monoclinic tungsten diphosphide, scandium on the tungsten site, 25% Sc by SCAN (remark: doubtful: the average over energy may be far from the value at the Fermi level itself, and can even change the other way) → N(E) within ~0.4 eV of EF 0.272 states/eV per atom
hexagonal Ti5CuSb3 (P63/mcm), molybdenum on the titanium site (8-fold site), 1 in 20 by GAM → N(E) within ~0.4 eV of EF 0.781 states/eV per atom
CdI2-type zirconium ditelluride, gallium on the zirconium site, 25% Ga by r2SCAN+D3(BJ) → N(E) within ~0.4 eV of EF 0.393 states/eV per atom
tetragonal Mn2IrCo2PtAl2 (P-4m2), ruthenium on the iridium site, 1 in 4 by PBEsol → N(E) within ~0.4 eV of EF 0.444 states/eV per atom, spin polarisation near the Fermi level 72.31 %, total magnetization of the cell 35.03 μB, largest atomic spin magnetic moment 3.163 μB